Calculated properties

| formula | symmetry | method | result |
|---|---|---|---|
| rhombohedral Cd5 S2 Se1 Te2 | R3m, No. 160 | DFT-PBEsol | lowest ω$_{opt}$(Γ) (< 0 if imaginary) 21.96 cm-1; mean κ$_{lat}$ (T = 300 K) 2.799 W m-1 K-1; κ$_L$ perpendicular to c at 300 K 3.250 W m-1 K-1; average lattice thermal conductivity of the isotopically pure crystal at 300 K 2.832 W m-1 K-1 |
| orthorhombic Be2 Cd2 S3 Se1 | Amm2, No. 38 | DFT-PBEsol | lowest ω$_{opt}$(Γ) (< 0 if imaginary) 46.61 cm-1; direction-averaged optical dielectric constant 6.260; polarization-averaged long-wavelength refractive index 2.502 |